{"formula": "Sc4In3N7", "sg": "Imm2", "case": "neutral interstitial H (H_i), 28-atom cell, from the pure elements", "xc": "DFT (LDA)", "remark": "doubtful: it includes the strain energy of another functional's geometry", "formation enthalpy [eV]": 0.92}
{"formula": "Pt3S4Te2", "sg": "C2/m", "case": "neutral Te vacancy (V_Te), 27-atom cell, from the pure elements", "xc": "DFT (r2SCAN)", "remark": "doubtful: it includes the strain energy of another functional's geometry", "formation enthalpy [eV]": 1.71}
{"formula": "Mg2Ir3Zn3", "sg": "Amm2", "case": "neutral Zn vacancy (V_Zn) (12-fold site), 24-atom cell, from the pure elements", "xc": "hybrid DFT (HSE06)", "remark": "doubtful: it includes the strain energy of another functional's geometry", "formation enthalpy [eV]": 3.02}
{"formula": "PtTe2", "sg": "Pa-3", "case": "neutral Te interstitial, 24-atom cell, Pt-rich", "xc": "DFT (r2SCAN)", "remark": "doubtful", "formation enthalpy [eV]": 4.30}
{"formula": "La2Ir3RhGe4", "sg": "P-4m2", "case": "neutral Ge vacancy (V_Ge) (site 1 of 3), 30-atom cell, from the pure elements", "xc": "SevenNet-l3i5 (machine-learned potential)", "formation enthalpy [eV]": 1.67}
{"formula": "LaIrZn11", "sg": "P-1", "case": "neutral interstitial O (O_i), 26-atom cell, from the pure elements", "xc": "DFT-PBEsol", "formation enthalpy [eV]": -2.41}
{"formula": "Ag5Hg4P8Cl5", "sg": "C2/m", "case": "neutral Ag vacancy (3-fold site), 44-atom cell, from the pure elements", "xc": "DFT (r2SCAN)", "formation enthalpy [eV]": 1.34}
{"formula": "Y2Sn3Sb", "sg": "I4_1/amd", "case": "neutral Y vacancy (V_Y), 24-atom cell, from the pure elements", "xc": "PET-MAD-S 1.6 (machine-learned potential)", "formation enthalpy [eV]": 3.42}
{"formula": "ordered Mg0.5Zn0.5O", "sg": "Cm", "case": "neutral Mg vacancy (V_Mg) (site 1 of 3), 36-atom cell, from the pure elements", "xc": "DFT (r2SCAN)", "formation enthalpy [eV]": 9.03}
{"formula": "La2PdGe2", "sg": "C2/m", "case": "neutral Pd-on-La antisite (8-fold site), 30-atom cell, from the pure elements", "xc": "DFT-PBEsol", "formation enthalpy [eV]": 1.72}
{"formula": "GaAl5As5Sb", "sg": "P3m1", "case": "neutral As vacancy (site 2 of 5), 48-atom cell, from the pure elements", "xc": "r2SCAN+D3(BJ)", "remark": "doubtful", "formation enthalpy [eV]": 3.38}
{"formula": "CaSn4Se5", "sg": "Immm", "case": "neutral Sn vacancy (site 2 of 2), 30-atom cell, from the pure elements", "xc": "hybrid DFT (HSE06)", "remark": "doubtful: it includes the strain energy of another functional's geometry", "formation enthalpy [eV]": 0.94}
{"formula": "HfCo3Al2", "sg": "P-3m1", "case": "neutral Hf vacancy, 36-atom cell, from the pure elements", "xc": "DFT-PBEsol", "formation enthalpy [eV]": 3.50}
{"formula": "FrLiHgS2", "sg": "I-4m2", "case": "neutral Li vacancy (V_Li), 25-atom cell, from the pure elements", "xc": "PET-MAD-S 1.6 (machine-learned potential)", "formation enthalpy [eV]": 2.05}
{"formula": "ordered Ta1.5Nb0.5WRu", "sg": "Pmm2", "case": "neutral Ru vacancy (V_Ru), 32-atom cell, from the pure elements", "xc": "DFT-PBEsol", "formation enthalpy [eV]": 2.60}
{"formula": "WSn3S5Se3", "sg": "Cm", "case": "neutral S vacancy (V_S) (site 3 of 3), 24-atom cell, from the pure elements", "xc": "DFT (r2SCAN)", "formation enthalpy [eV]": -0.24}
{"formula": "ordered BaIrSn0.5Si0.5", "sg": "P4mm", "case": "neutral Ir vacancy (V_Ir), 24-atom cell, from the pure elements", "xc": "OFR2", "remark": "doubtful: it includes the strain energy of another functional's geometry", "formation enthalpy [eV]": 1.12}
{"formula": "In5Sn2Bi4", "sg": "P2/m", "case": "neutral Bi-on-In antisite (Bi_In) (site 2 of 3), 33-atom cell, from the pure elements", "xc": "PET-OMAD-S (machine-learned potential)", "formation enthalpy [eV]": 0.10}
{"formula": "ordered SrAg2In1.5Al0.5", "sg": "P-4m2", "case": "neutral Ag self-interstitial (Ag_i), 30-atom cell, from the pure elements", "xc": "DFT (r2SCAN)", "formation enthalpy [eV]": 1.05}
{"formula": "CaMg2Rh", "sg": "Pnma", "case": "neutral Ca vacancy (V_Ca), 32-atom cell, from the pure elements", "xc": "r2SCAN+SOC", "remark": "doubtful: it includes the strain energy of another functional's geometry", "formation enthalpy [eV]": 2.17}
{"formula": "CaAgAl6", "sg": "P4/mmm", "case": "neutral Ag-on-Ca antisite (Ag_Ca), 32-atom cell, from the pure elements", "xc": "DFT (LDA)", "remark": "doubtful: it includes the strain energy of another functional's geometry", "formation enthalpy [eV]": 2.87}
{"formula": "V6WGe", "sg": "Pm-3", "case": "neutral Ge vacancy (Vac_Ge), 32-atom cell, from the pure elements", "xc": "DFT-PBEsol", "formation enthalpy [eV]": 5.00}
{"formula": "C14 Laves phase ScTc2", "sg": "P63/mmc", "case": "neutral Sc vacancy, 36-atom cell, Sc-rich", "xc": "hybrid DFT (HSE06)", "remark": "doubtful: it includes the strain energy of another functional's geometry", "formation enthalpy [eV]": 4.71}
{"formula": "Ga5AlN2As4", "sg": "P3m1", "case": "neutral As vacancy (site 3 of 4), 48-atom cell, from the pure elements", "xc": "DFT (LDA)", "remark": "doubtful: it includes the strain energy of another functional's geometry", "formation enthalpy [eV]": 2.65}
{"formula": "ordered Mg0.25Zn0.75O", "sg": "Cc", "case": "neutral Zn self-interstitial (Zn_i), 32-atom cell, from the pure elements", "xc": "DFT-PBEsol", "formation enthalpy [eV]": 3.65}
{"formula": "LaIrSbO6", "sg": "P312", "case": "neutral O vacancy (V_O), 27-atom cell, from the pure elements", "xc": "SevenNet-l3i5 (machine-learned potential)", "formation enthalpy [eV]": 3.25}
{"formula": "ordered In0.875Ga0.125P0.875Sb0.125", "sg": "Cm", "case": "neutral P vacancy (V_P) (site 4 of 7), 32-atom cell, from the pure elements", "xc": "AM05", "remark": "doubtful: it includes the strain energy of another functional's geometry", "formation enthalpy [eV]": 2.04}
{"formula": "Sc2Rh5P2", "sg": "P4/mmm", "case": "neutral P vacancy (V_P), 36-atom cell, from the pure elements", "xc": "r2SCAN+SOC", "remark": "doubtful: it includes the strain energy of another functional's geometry", "formation enthalpy [eV]": 3.47}
{"formula": "Ca2NH", "sg": "Fd-3m", "case": "neutral Ca vacancy, 32-atom cell, from the pure elements", "xc": "DFT-PBEsol", "formation enthalpy [eV]": 5.08}
{"formula": "Ta5Ti3C8", "sg": "C2/m", "case": "neutral C vacancy (site 2 of 3), 32-atom cell, from the pure elements", "xc": "MACE-MPA-0 (machine-learned potential)", "formation enthalpy [eV]": 0.68}
{"formula": "NiV2F12", "sg": "P-1", "case": "neutral Ni-on-vanadium antisite (Ni_V), 45-atom cell, from the pure elements", "xc": "hybrid DFT (HSE06)", "remark": "doubtful: it includes the strain energy of another functional's geometry", "formation enthalpy [eV]": 10.20}
{"formula": "Y4Rh3Pt", "sg": "P4/mmm", "case": "neutral Rh vacancy (site 1 of 3), 32-atom cell, from the pure elements", "xc": "hybrid DFT (HSE06)", "remark": "doubtful: it includes the strain energy of another functional's geometry", "formation enthalpy [eV]": 2.07}